{"compound": "SiF₂(SiH₃)₂ + H₃PO₄ = SiF₂(SiH₃)(OP(O)(OH)₂) + SiH₄ (aqueous, forward reaction)", "system": "pure water as a continuum only, non-dissociated solutes at 1 mol/L", "method": "PBE0-D3(BJ)/SMD//B3LYP-D4", "remark": "checked against only a few measurements", "Δ_rG(25 °C) [kJ/mol]": -96.9}
{"compound": "the aqueous reaction H2O + Si(GeH3)3(OSiH3) → Si(OH)(GeH3)2(OSiH3) + GeH4", "system": "undissociated molecules at 1 mol/L in pure water, no explicit solvent", "method": "ωB97M-V/SMD//B3LYP-D4", "remark": "checked against only a few measurements", "Δ_rG(25 °C) [kJ/mol]": -85.8, "Δ_rE (electronic) [kJ/mol]": -67.5}